Calculated properties

A lithium-on-zinc substitution (Li_Zn) in K₂Zn(H₂P₂O₇)₂·2H₂O (P1̄, triclinic) was studied in r2SCAN with HSE06 band edges, where its no. of unpaired e⁻ (charge +1) equals 0.00, its no. of unpaired e⁻ (charge 0) equals 1 and its no. of unpaired e⁻ (charge -1) equals 0.00.

A native selenium interstitial (Seᵢ) in HgMgSe₂ (P3m1, trigonal) was studied in r2SCAN+rVV10 with HSE06 band edges, where its no. of unpaired e⁻ (charge +2) equals 0.00, its no. of unpaired e⁻ (charge +1) equals 1 and its no. of unpaired e⁻ (charge 0) equals 0.00.

An oxygen-on-phosphorus substitution (O_P) in wurtzite GaP was studied in r2SCAN with HSE06 band edges, where its no. of unpaired e⁻ (charge +1) equals 0.00, its no. of unpaired e⁻ (charge 0) equals 1 and its no. of unpaired e⁻ (charge -1) equals 0.00.

A carbon-on-oxygen substitution (C_O) in Al₄BaO₇ (Pmn2₁, orthorhombic) (Wyckoff position 4b at (0.22, 0.86, 0.33)) was studied in r2SCAN with HSE06 band edges, where its no. of unpaired e⁻ (charge +4) equals 0.00, its no. of unpaired e⁻ (charge +3) equals 1, its no. of unpaired e⁻ (charge +2) equals 0.00, its no. of unpaired e⁻ (charge +1) equals 1, its no. of unpaired e⁻ (charge 0) equals 0.00 and its no. of unpaired e⁻ (charge -1) equals 1.

A sulfur vacancy (V_S) in SSe₃Sr₄ (R3̄m, rhombohedral) was studied in r2SCAN+rVV10 with HSE06 band edges (remark: further charges may be stable), where its no. of unpaired e⁻ (charge +2) equals 0.00, its no. of unpaired e⁻ (charge +1) equals 1 and its no. of unpaired e⁻ (charge 0) equals 0.00.

Within r2SCAN with HSE06 band edges, a lithium-on-zinc substitution (Li_Zn) in O₄SiZn₂ phase III (remark: further charges may be stable) is found to have a no. of unpaired e⁻ (charge 0) of 1 and a no. of unpaired e⁻ (charge -1) of 0.00.

An oxygen-on-nitrogen substitution (O_N) in Ba₂N₃V (Cmce, orthorhombic) (site (0, 0.1, 0.37), multiplicity 8, Wyckoff letter f) was studied in r2SCAN with HSE06 band edges (remark: further charges may be stable), where its no. of unpaired e⁻ (charge +1) equals 0.00 and its no. of unpaired e⁻ (charge 0) equals 1.

A beryllium vacancy (V_Be) in BeSe₂Zn (I4̄2d, tetragonal) was studied in r2SCAN with HSE06 band edges (remark: further charges may be stable), where its no. of unpaired e⁻ (charge -1) equals 1 and its no. of unpaired e⁻ (charge -2) equals 0.00.

Within r2SCAN with HSE06 band edges, a sulfur-on-fluorine substitution (S_F) in FNaO₄PY (C2/m, monoclinic) (remark: further charges may be stable) is found to have a no. of unpaired e⁻ (charge +3) of 0.00, a no. of unpaired e⁻ (charge +2) of 1, a no. of unpaired e⁻ (charge +1) of 0.00, a no. of unpaired e⁻ (charge 0) of 1 and a no. of unpaired e⁻ (charge -1) of 0.00.

Within r2SCAN with HSE06 band edges, a calcium vacancy (V_Ca) in Ca₃Ga₂N₄ (C2/c, monoclinic) (reduced coordinates (0, 0.1, 0.25), position 4e) is found to have a no. of unpaired e⁻ (charge -1) of 1 and a no. of unpaired e⁻ (charge -2) of 0.00.

N on S's site in Ag2Ga2SeS3 (C2) (site 2b at 0 0.27 0.5) was studied in r2SCAN with HSE06 band edges (remark: further charges may be stable), where its no. of unpaired e⁻ (charge 0) equals 1 and its no. of unpaired e⁻ (charge -1) equals 0.00.

Within r2SCAN+rVV10 with HSE06 band edges, a native chlorine interstitial (Clᵢ) in Cl₂O₂W (Pmc2₁, orthorhombic) (remark: further charges may be stable) is found to have a no. of unpaired e⁻ (charge +1) of 0.00, a no. of unpaired e⁻ (charge 0) of 1 and a no. of unpaired e⁻ (charge -1) of 0.00.

Mg on Ga's site in AgCd2GaS4 (I-42m) was studied in r2SCAN with HSE06 band edges (remark: further charges may be stable), where its no. of unpaired e⁻ (charge 0) equals 1 and its no. of unpaired e⁻ (charge -1) equals 0.00.

Within r2SCAN+rVV10 with HSE06 band edges, interstitial lithium (Liᵢ) in Cs₂Ni₃S₄ (P6₃/mmc, hexagonal) (remark: further charges may be stable) is found to have a no. of unpaired e⁻ (charge +1) of 0.00 and a no. of unpaired e⁻ (charge 0) of 1.

Within r2SCAN+rVV10 with HSE06 band edges, a native hydrogen interstitial (Hᵢ) in AgVO₃·H₂O (Pnma, orthorhombic) is found to have a no. of unpaired e⁻ (charge +1) of 0.00 and a no. of unpaired e⁻ (charge 0) of 1.

A zirconium vacancy (V_Zr) in O₁₂Y₄Zr₃ (P1̄, triclinic) (Wyckoff 2i, at 0.15 0.6 0.33 in direct coordinates) was studied in r2SCAN with HSE06 band edges, where its no. of unpaired e⁻ (charge -2) equals 0.00 and its no. of unpaired e⁻ (charge -4) equals 0.00.